Within r²SCAN, Tc incorporated on the Ga sublattice in beta-gallia (Ga site with 6 O ligands, mean bond length 2.00 Å, net spin moment 3 μB when the charge is +1 and 2 μB when it is 0) (remark: such energies were too low in their lab check) is found to have a vertical optical ionization energy, electron to the conduction band, initial charge state 0 of 0.92 eV.
the reaction CCN* → C2* + N* on Si-terminated CoSi2(111) was studied in optB88-vdW//rev-vdW-DF2 (remark: not checked against measurements; the surface itself rearranges), where its reaction energy relative to isolated adsorbed species, without coadsorbate interactions equals 0.75 eV.
Heusler Au2ZrIn (Fm-3m, cubic) was studied in RPBE + Boltzmann transport with electron-phonon scattering (remark: the same calculation in r2SCAN missed its lab check), where its phonon-limited electrical resistivity at 295 K equals 24.6 μΩ cm and its electron mean free path at 295 K, ρλ/ρph equals 6.03 nm.
An ordered monolayer of the carboxylic acid C12H25NO2 (R-COOH → RCOO* + ½ H2, R = 11-aminoundecyl) on bare Cu(111) (5.21 molecules per nm², 2 per cell) was studied in rev-vdW-DF2, where its number of gauche defects in the chains equals 0 per cell, its average number of bonds anchoring the adsorbate to the surface equals 2 per molecule and its average O(molecule)–Cu(surface) bond distance equals 2.00 Å.
The band of the Si-H stretch of SiH bonded to three Si (2 modes per cell) at the reacting site before the step N-H* + MoO2Cl2 → N-MoO2Cl* + HCl on silicon (100)-(2×1) surface with one NH2 group and one hydrogen atom per dimer and the groups lined up on one side of the row (in-plane cell area of 1.2 nm²) was studied in r2SCAN+rVV10, where its intensity-weighted mean harmonic frequency equals 2126 1/cm, its anharmonic wavenumber estimated from a Morse potential equals 2044 1/cm and its harmonic wavenumber with deuterium substituted for hydrogen equals 1529 1/cm.
gaseous TeH⁻ (singlet, anion of: tellurium monohydride) was studied in ωB97X-D3(BJ), where its energy of zero-point vibrations equals 0.131 eV and its harmonic wavenumber (ωe) equals 2118 1/cm.
One NH3 molecule in hydrogenated amorphous carbon (a-C:H, 36 at.% H, C96H54 cell) (one simulation cell's bottleneck, ring of 26 C atoms, centered 1.48 Å from the closest atom of the pristine glass, closest contact N···H = 1.78 Å) was studied in rev-vdW-DF2 on r2SCAN+rVV10 geometries (remark: not checked against measurements; the glass is a bond-switching model; for the intact gas, which may also react with the glass), where its activation energy of permeability (peak of the lowest-barrier path across the glass, gas-phase reference) equals 2.48 eV and its migration barrier from the lowest-energy site to the highest saddle point on the most favorable path through the glass equals 2.93 eV.
Within r2SCAN+rVV10, tetrakis(dimethylamido)hafnium adsorbed on a full inhibitor layer of bis(dimethylamino)dimethylsilane (bound by SiMe2(NMe2)2 + H* → SiC4H12N* + C2H7N; 2.0 per nm²) on beta-Si3N4 (0001) with 6.0 OH and 6.0 NH groups per nm² (A = 1.50 nm² per cell) (remark: not checked against measurements; the slab has a lower form) is found to have a ΔE_ads for the molecularly adsorbed state (negative = stable) of -0.57 eV.
the Rh–W pair (neutral atoms, isolated) (lowest state found, a positive value means W is the positive end of the dipole) was studied in scalar-relativistic r2SCAN, where its dipole moment at a separation of 0.9 Å equals 1.47 D, its dipole moment at a separation of 1 Å equals 1.42 D, its dipole moment at a separation of 1.1 Å equals 1.00 D, its dipole moment at a separation of 1.2 Å equals 0.59 D, its dipole moment at a separation of 1.3 Å equals 0.47 D and its dipole moment at a separation of 1.4 Å equals 0.52 D.
Within r2SCAN+rVV10, amorphous InGaZnO4 with OH (rearranged, 5.2 HCl adsorbed per nm²) (surface area of 1.16 nm² per cell) (remark: a rebuilt layer, which a real surface needn't reach; one patch of a glass that a learned potential made) is found to have a Q_Bader (mean, before modification) of surface Zn that ends up bonded to 1 added Cl of 1.34 e, a ⟨q_Bader⟩ after modification, surface Zn coordinated by 1 added Cl of 1.32 e, a pre-modification average Zn–O back-bond distance (bonds that remain unbroken) at surface Zn sites that bind 1 added Cl of 1.968 Å and a mean Zn–O back-bond length after modification, intact back bonds of surface Zn bonded to 1 added Cl of 1.998 Å.
Within r2SCAN+rVV10, atomic F adsorbed on bare θ-TaN(0001), ending in Ta (coverage 1.12 per nm²) (remark: the surface is metastable, as it has a lower form) is found to have a surface deformation energy of 0.08 eV, an interaction energy between the distorted adsorbate and distorted surface of -6.24 eV, a nonlocal correlation contribution to the adsorption energy (dispersion) of -0.10 eV, a zero-point energy change upon adsorption (ΔZPE) of 0.05 eV and a largest harmonic wavenumber of the adsorbed species of 402 1/cm.
Within RPBE//rev-vdW-DF2, dissociation of adsorbed AlH3(N(CH3)3) into adsorbed AlH3 and adsorbed N(CH3)3 on Al/Rh-terminated RhAl(110) (remark: this method puts whole depositions too far uphill) is found to have a reaction energy relative to isolated adsorbed species, without coadsorbate interactions of 0.46 eV.
The reaction O(surface) + F2(g) → 2 F(surface) + 1/2 O2(g) on initially bare a-HfO2 after replacement of 2.5 O/nm² with F (2 F per O replaced) (surface area of 1.20 nm² per cell) was studied in rev-vdW-DF2//r2SCAN+rVV10 (remark: not checked against measurements; a rebuilt layer, which a real surface needn't reach; one patch of a glass that a learned potential made), where its avg. reaction energy, zero to current coverage equals -5.22 eV.
The reaction C2H3O2* + NH3 → AcOH + NH2* at a full inhibitor layer of acetic acid (bound by AcOH → C2H3O2* + ½ H2; 7.4 per nm²) on W(110) (clean surface) (A = 1.48 nm² per cell) was studied in r2SCAN+rVV10 (remark: this method missed its lab check on layers' densities and losses), where its ETS − EIS, with the adsorbed state as initial state (IS) equals 1.57 eV, its saddle-point energy relative to the isolated reactants equals 1.37 eV, its ΔEr for forming the adsorbed products from the non-interacting reactants equals 1.09 eV, its net reaction energy with reactants and products at infinite separation equals 1.93 eV, its reaction energy between isolated reactants and isolated products, surface annealed equals 1.15 eV and its byproduct desorption energy, E_des equals 0.84 eV.
Within GGA-PBEsol, t-phase (P42/nmc) HfO2 with an uncompensated O-vacancy concentration of 3.12% of O sites (lattice-matched to the (001) plane of the polar phase at -2% biaxial strain, in its own lowest-energy orientation, Hf32O62 supercell) (remark: not checked against measurements) is found to have a computed band gap Eg (counting any defect levels) of 1.24 eV.
the B–Rh pair (neutral atoms, isolated) (zero of energy at infinitely separated atoms, lowest electronic state obtained) was studied in scalar-relativistic MP2 (remark: not checked against measurements), where its E_int at R = 0.4 Å equals 883.7 eV, its E_int at R = 0.45 Å equals 637.0 eV, its E_int at R = 0.5 Å equals 471.0 eV, its E_int at R = 0.6 Å equals 270.0 eV, its E_int at R = 0.7 Å equals 157.5 eV and its E_int at R = 0.8 Å equals 89.60 eV.
cleavage of hydrogen from surface-bound SiH2N(CH3)2, with SiHN(CH3)2 and H both staying adsorbed, on NiSi2(111) terminated by silicon was studied in harmonic transition-state theory on rev-vdW-DF2 (remark: this method missed its lab check on barriers), where its log10 of the rate constant of the forward reaction in s⁻¹ at 200 °C equals 7.1, its log10 of the rate constant of the forward reaction in s⁻¹ at 300 °C equals 8.1, its log10 of the rate constant of the forward reaction in s⁻¹ at 400 °C equals 8.9 and its log10 of the reverse reaction rate per site in s⁻¹ at unit coverages and 300 °C equals 6.8.
Within harmonic transition-state theory on r2SCAN+rVV10//rev-vdW-DF2, the reaction Ti(NH3)Cp2* → Ti(NH3)(Cp)* + (Cp)* on N/Ti-terminated TiN(100) (remark: the same calculation in rev-vdW-DF2 missed its lab check on barriers; DFT didn't follow the whole path) is found to have a log10 of the rate constant of the forward reaction in s⁻¹ at 200 °C of 8.5, a log10 of the rate constant of the forward reaction in s⁻¹ at 300 °C of 9.3, a log10 of the rate constant of the forward reaction in s⁻¹ at 400 °C of 9.9 and a log10 of the reverse reaction rate per site in s⁻¹ at unit coverages and 300 °C of 8.1.
Within ωB97X-D3(BJ), the gas-phase ligand-exchange reaction InCl3 + SiH2Cl2 → InHCl2 + SiHCl3 is found to have a 298 K reaction entropy at 1 bar of 3.1 J/(mol K) and a ΣZPE(products) − ΣZPE(reactants) of -3.6 kJ/mol.
Within rev-vdW-DF2, CH3N(C)CHCN(CH)CH3 adsorbed on the Co (0001) facet is found to have a closest C(ads)–Co(surf) contact of 1.86 Å, a longest intra-adsorbate C-N bond length of 1.46 Å, an intramolecular C–C bond length of the adsorbed species of 1.38 Å and a C–H bond distance in the adsorbate of 1.14 Å.
Within r²SCAN, Si-site B at the Si-core 30° partial (Shockley type, basal plane) in hexagonal silicon carbide (P63mc, hexagonal) (4H polytype, Burgers vector 1/3⟨1-100⟩, line along ⟨11-20⟩, glide plane (0001), core structure: glide set, with its core atoms paired along the line, one defect per 12.3 Å of line) is found to have a shortest interatomic distance to B at the core in charge state +1 of 1.61 Å, a Loewdin partial charge of the boron atom at the dislocation core, for overall defect charge +1 of 0.19 e, a distance of the lowest-energy site from the dislocation core centre, charge state +1 of 0.5 Å and an excess Voronoi cell volume in the defect-free core at its preferred segregation site (charge state +1) of 11.1 %.
O interstitial in amorphous In-Zn-O (In:Zn = 1:3) (at a site where it rests at charge 0 as a peroxide ion, with O bonded to Zn at 2.06 Å, Zn at 2.06 Å, In at 2.40 Å, and O bonded to Zn at 1.96 Å, Zn at 2.16 Å, Zn at 2.24 Å) was studied in HISS (remark: a learned potential made the glass; not checked against measurements, and a related check on crystals missed; one site in one model; includes a lasting rearrangement of the glass), where its Ec − ε(0/2-) equals 1.08 eV and its ε(0/2-) − Ev equals 1.94 eV.
The reaction O-H* + Mo(C6H6)2 → O-Mo(C6H6)(C6H6·H)* on Cu2O(100) with 5.6 bridging OH per nm² (a model of copper's native oxide) (1.43 nm² cell, gas at 10 Pa) was studied in transition-state theory on rev-vdW-DF2//r2SCAN+rVV10 (remark: this method missed its lab check on sticking probabilities; a lower path may exist; a structure isn't fully relaxed; the product can fall back, so it assumes a further step that takes 1 s; with estimated vibrations), where its log10 of the net rate per site in s⁻¹ at 150 °C, ignoring competing reactions equals -14.5, its log10 of the net rate per site in s⁻¹ at 250 °C, ignoring competing reactions equals -14.0, its log10 of the net rate per site in s⁻¹ at 350 °C, ignoring competing reactions equals -13.7 and its log10 of the net rate per site in s⁻¹ at 450 °C, ignoring competing reactions equals -13.5.
Within HSE06 ΔSCF, an O atom (bonded to 2 Zn at 1.85 to 1.89 Å and 1 In at 2.01 Å; 2.8 Å from the defect's centre; 0.2 Å into the amorphous InGaZnO4 from the interface) at an O vacancy with added F (charge +1; 2.6 Å into the amorphous InGaZnO4 from the interface) in a stack of amorphous HfO2 on amorphous InGaZnO4 (remark: atoms' shifts narrowly missed their lab check; one small model of the interface; includes a wider rearrangement of the stack) is found to have an EB(O 1s, with defect) − EB(O 1s, same atom without defect) of 0.53 eV.